First-principles data

ordered ZrTe1.25S0.75 (space group Cm, monoclinic) by DFT (r2SCAN) => density of states within about 0.4 eV of the Fermi level 0.199 states/eV per atom
Ru2Co2PtAl5 (space group P4mm, tetragonal) by DFT (PBEsol) => density of states within about 0.4 eV of the Fermi level 0.506 states/eV per atom, spin polarisation near the Fermi level 0.90 %, largest spin moment on one atom 0.236 μB
ordered Zr0.625Ti0.375N (space group P2/m, monoclinic), neutral Ti vacancy (VTi) (site 1 of 3), supercell of 32 atoms by DFT (r2SCAN) => density of states within about 0.4 eV of the Fermi level 0.311 states/eV per atom
CaYSe2 (space group P4/mmm, tetragonal) by DFT (r2SCAN) => density of states within about 0.4 eV of the Fermi level 0.297 states/eV per atom